Computed values

Calculations on MnNi2Zn2 in R-3m with r2SCAN yield a ΔH_f of -0.22 eV atom⁻¹.